Calculated properties

HSE06 hybrid DFT gives rhombohedral Al2In2P3As (R3m) (using the In2Ga2P3As cell parameters) a calculated Eg^dir of 1.650 eV.

GFN1-xTB (tight binding) gives orthorhombic B6N5Sb (Pmm2) a volume of 7.6 Å^3/atom.

vdW-DF2 gives trigonal SnTaTiSe6 (P3m1) a volume of 26.7 Å^3/atom.

HSE06 hybrid DFT gives CaRhGeSi2 (I4mm) a volume of 17.7 Å^3/atom.

LAK predicts that CrB-type VB (Cmcm) (-2.4% uniaxial strain along [010], other dimensions held) has a calculated Eg of 0.00 eV. Experimentally, unstrained VB (Cmcm) has a band gap of 0 eV (metallic, no gap).

DFT (PBEsol) gives orthorhombic WYN3 (Pmc2_1) an enthalpy of formation of -1.09 eV atom⁻¹.

DFT (PBEsol) predicts that cubic Co4N (Pm-3m) ((001) in-plane biaxial strain of +0.8%) has a total magnetic moment per atom of 1.24 μB per atom.

DFT (PBEsol) gives rhombohedral NiBa3O4 (R-3c) (uniaxially strained by +2.4% along [11-20]) a frequency of the lowest Γ-point optical mode (negative values denote imaginary frequencies) of 59.01 cm^-1.

HISS predicts that CuMg2GaS4 (I-4) has a calculated Eg of 3.65 eV.

r2SCAN-L gives rhombohedral TlLiRbSb (R3m) a direction-averaged hole mass mh (harmonic mean) of 0.463 m0.

GFN1-xTB (tight binding) gives orthorhombic MoS3 (Imma) ((001) in-plane biaxial strain of -2%) (remark: without LO-TO splitting) an ω_max(Γ) of 429 cm^-1.

PET-OMAD-S (machine-learned potential) predicts that monoclinic BiTl2Ag3O6 (C2/m) ((100) in-plane biaxial strain of -0.8%) has a volume of 16.7 Å^3/atom.

DFT (PBEsol) predicts that BeLiVO4 (I-4) (+0.75% biaxial strain in the (100) plane) has a strain-induced change in total energy of 0.461 meV/atom and an average in-plane stress (tensile positive) of 0.888 GPa.

DFT-LDA gives rhombohedral GeSbSe3 (R-3) (uniaxially strained by +0.5% along [1-100]) a strain-induced change in total energy of 0.094 meV/atom and a uniaxial tensile stress (negative in compression) of 0.279 GPa.

HSE06 hybrid DFT gives trigonal KPS2 (P-3m1) an enthalpy of formation of -0.30 eV atom⁻¹.

DFT-LDA gives tetragonal Ag2Ba2SeTeBr2 (P4mm) (remark: doubtful: it includes the strain energy of another functional's geometry) an enthalpy of formation of -1.37 eV atom⁻¹.